r2SCAN meta-GGA run on Mn2AlB4 in Immm finished: cell volume per atom = 8.4 Å³ per atom
DFT (PBEsol) run on Pd₅HgIn₄ in R3̄m, No. 166 finished: cell volume per atom = 17.1 Å³ per atom
HSE06 hybrid DFT run on RbMg2Ta3O10 in P4/mmm finished: cell volume per atom = 14.2 Å³ per atom
r2SCAN meta-GGA run on Ti3WC4 in P4/mmm finished: cell volume per atom = 10.1 Å³ per atom